DFT results

At the DD-PBE0 on HSE06 geometries level, Os at an interstitial site (Os_i) in Si (charge 0, spin 1, about Td symmetry, nucleus: Si with 4 Si at 2.35 to 2.36 Å, 4.51 Å from the atom with the most spin, mean of 12 alike) (remark: the isotropic part lacks core polarization) shows an isotropic part of the ²⁹Si hyperfine tensor of -11.5 MHz and an axial spin-dipolar term b of the ²⁹Si A-tensor (A∥ = a_iso + 2b) of -0.82 MHz.
At the HSE level, the vacancy–H complex (V_N–H_i) in β-Si3N4 (charge -1, spin 1/2, on the N site with 3 Si at a mean 1.74 Å, about C1 symmetry, nucleus: Si with 4 N at 1.71 to 1.74 Å, 5.48 Å from the atom with the most spin) (remark: this charge is never the stable one; the isotropic part lacks core polarization) shows an isotropic part of the ²⁹Si hyperfine tensor of -36.0 MHz and an axial spin-dipolar term b of the ²⁹Si A-tensor (A∥ = a_iso + 2b) of -2.06 MHz.
At the HSE level, the Al–N complex (AlSi–NO) in alpha-quartz SiO2 (P3221, trigonal) (charge +1, spin 1/2, about C1 symmetry, nucleus: Si with 3 O at 1.59 to 1.63 Å and 1 N at 1.82 Å, 1.82 Å from the atom with the most spin) (remark: the isotropic part lacks core polarization) shows an isotropic part of the ²⁹Si hyperfine tensor of 20.0 MHz and an axial spin-dipolar term b of the ²⁹Si A-tensor (A∥ = a_iso + 2b) of -1.14 MHz.
According to DD-PBE0 on HSE06 geometries, B at an interstitial site (B_i) in zinc-blende Si0.5Ge0.5 (an ordered alloy, charge 0, spin 1/2, about Cs symmetry, nucleus: Si with 1 B at 1.95 Å and 3 Ge at 2.38 to 2.45 Å, 3.31 Å from the atom with the most spin) (remark: this charge is never the stable one; the isotropic part lacks core polarization) has an isotropic part of the ²⁹Si hyperfine tensor of -71.1 MHz and an axial spin-dipolar term b of the ²⁹Si A-tensor (A∥ = a_iso + 2b) of -1.91 MHz.
According to r2SCAN on HSE06 geometries, the O–vacancy complex (OC–VSi) in 4H-SiC (4H polytype, charge 0, spin 1, on the hexagonal site of C and the quasi-cubic site of Si, about Cs symmetry, nucleus: Si with 4 C at 1.82 to 1.90 Å, 1.82 Å from the atom with the most spin, mean of 2 alike, the higher in isotropic coupling's size of 2 such) (remark: the isotropic part lacks core polarization) has an isotropic part of the ²⁹Si hyperfine tensor of 14.1 MHz and an axial spin-dipolar term b of the ²⁹Si A-tensor (A∥ = a_iso + 2b) of 0.11 MHz.
According to HSE, the F–vacancy complex (FO–VN) in sinoite (Si2N2O) (charge +1, spin 1/2, about C1 symmetry, nucleus: Si with 1 O at 1.61 Å and 2 N at 1.70 to 1.73 Å, with the most spin) (remark: this charge is never the stable one; the isotropic part lacks core polarization) has an isotropic part of the ²⁹Si hyperfine tensor of -353 MHz and an axial spin-dipolar term b of the ²⁹Si A-tensor (A∥ = a_iso + 2b) of -29.0 MHz.